| compound | symmetry | theory | remark | result |
|---|---|---|---|---|
| MnAg2Au9 | P4/mmm | r²SCAN | - | nearest neighbours (Au–Au) 2.86 Å; nearest neighbours (Mn–Au) 2.86 Å; nearest neighbours (Ag–Au) 2.90 Å |
| Ba3HfF10 | Cmcm | r²SCAN | - | bulk over shear modulus 2.41; longitudinal sound speed 4.16 km/s; transverse sound speed 2.15 km/s; mean sound speed 2.41 km/s; Debye temperature 285 K; minimum lattice thermal conductivity 0.75 W/(m K) |
| NbPtAu | Cmcm, #63 | r²SCAN | - | mean Bader basin volume (Nb) 13.2 Å³; mean Bader basin volume (Pt) 19.1 Å³; mean Bader basin volume (Au) 17.8 Å³ |
| GeTaF7 | P2_1/m, #11 | r²SCAN+rVV10 | - | electrons per atom (filled shells, Ge 4s) 1.8; band centre from the valence band top (filled shells, Ge 4s) -3.10 eV; electrons per atom (filled shells, Ge 4p) 0.8; band centre from the valence band top (filled shells, Ge 4p) -3.52 eV; electrons per atom (filled shells, Ta 5d) 2.0; band centre from the valence band top (filled shells, Ta 5d) -4.92 eV |
| La2Co4Ge3As | P4mm, #99 | r²SCAN | - | energy of formation -0.60 eV per atom |
| Cs2PbBe2Se4 | C2/m, #12 | HSE | - | calculated least direct gap 2.10 eV; calculated band gap with spin-orbit coupling 1.62 eV; calculated least direct gap with spin-orbit coupling 1.93 eV |
| La6RhP2S3 | C2/m, #12 | r²SCAN+rVV10 | metallic, and in good metals electrons carry most of the heat | bulk over shear modulus 1.90; longitudinal sound speed 4.85 km/s; transverse sound speed 2.70 km/s; mean sound speed 3.01 km/s; Debye temperature 301 K; minimum lattice thermal conductivity 0.64 W/(m K) |
| Tb5Ge3C | P6_3/mcm, #193 | r²SCAN | - | field gradient Vzz (Ge) 9.95 ×10²¹ V/m²; field gradient's asymmetry (Ge) 0.19; quadrupole coupling size (Ge) 47.1 MHz; highest NQR line (Ge) 7.83 MHz; field gradient Vzz (C) -1.20 ×10²¹ V/m²; field gradient's asymmetry (C) 0.00 |
| HfNBr | Pmmn, #59 | HSE | - | calculated least direct gap 3.23 eV; calculated band gap with spin-orbit coupling 3.25 eV; calculated least direct gap with spin-orbit coupling 3.25 eV |
| ScNb3Ru4 | Pmmm | r²SCAN | - | colour CIELAB (L*) 80; colour CIELAB (a*) -1; colour CIELAB (b*) -1; colour CIELAB (C*) 2 |
| La3ScSb5 | P6_3/mcm, #193 | r²SCAN+rVV10 | - | volume 28.5 Å³ per atom |
| GeO | Pmn2_1, #31 | r²SCAN+rVV10 | - | electron mass within layers 0.40 m_e; electron density of states mass 1.2 m_e; effective density of conduction states at 300 K 3.4e+19 per cm³; distance to the next conduction band 0.00 eV; hole mass 0.48 m_e; hole mass within layers 0.44 m_e |
| CuSbS | Pnma, #62 | r²SCAN | - | bulk modulus 63 GPa |
| BaLaSb2Te6 | P21/c | r²SCAN+rVV10 | - | band centre from the valence band top (filled shells, Sb 5s) -9.16 eV; electrons per atom (filled shells, Sb 5p) 2.7; electrons per atom (filled shells, Te 5s) 1.8; band centre from the valence band top (filled shells, Te 5s) -11.16 eV; electrons per atom (filled shells, Te 5p) 4.5; band centre from the valence band top (filled shells, Te 5p) -2.67 eV |
| BaCa12 | I4/mmm, #139 | r²SCAN | - | mean Bader charge (Ba) 1.10 e |
| Na3Ga(PO4)2 | P-1 | r²SCAN + spin-orbit coupling | - | valence spin splitting 0.00 meV; valence spin splitting coefficient α 0.00 eV Å; conduction spin splitting 0.00 meV; conduction spin splitting coefficient α 0.00 eV Å |
| Cs2U2PuTe6 | C2/m, #12 | r²SCAN+rVV10 | - | energy of formation -1.26 eV per atom |
| C14H16N2O2 | P2_1, #4 | r²SCAN+rVV10 | - | electrons per atom (filled shells, C 2p) 2.7; band centre from the valence band top (filled shells, C 2p) -5.47 eV; electrons per atom (filled shells, H 1s) 0.7; band centre from the valence band top (filled shells, H 1s) -5.70 eV; electrons per atom (filled shells, O 2p) 4.3; band centre from the valence band top (filled shells, O 2p) -4.69 eV |
| CaZn2GaAl | I-4m2 | r²SCAN | - | states at the Fermi level 0.34 per eV per atom |
| CrPTeS3 | C2/m, #12 | HSE | - | calculated least direct gap 1.97 eV; calculated band gap with spin-orbit coupling 1.55 eV |
| LaPt4Ge12 | Im-3 | r²SCAN | - | mean Bader basin volume (La) 22.4 Å³; mean Bader basin volume (Pt) 22.1 Å³; mean Bader basin volume (Ge) 17.8 Å³ |
| C24H46Cl2P2Pt | P-1, #2 | r²SCAN+rVV10 | - | field gradient Vzz (P) -5.56 ×10²¹ V/m²; field gradient's asymmetry (P) 0.23; field gradient Vzz (Cl) 22.5 ×10²¹ V/m²; field gradient's asymmetry (Cl) 0.16; quadrupole coupling size (Cl) 44.4 MHz; highest NQR line (Cl) 22.3 MHz |
| Ca2RhZn3 | R-3m, #166 | r²SCAN | - | energy of formation -0.41 eV per atom |
| AuZnAl4 | P4/mmm, #123 | r²SCAN | - | mean Bader charge (Au) -3.84 e; mean Bader charge (Zn) -2.51 e; mean Bader charge (Al) 1.59 e |